DFT results

According to DFT-r2SCAN, Sc3Ga5O12 in Ia-3d, cubic has a V/N of 11 A^3/atom.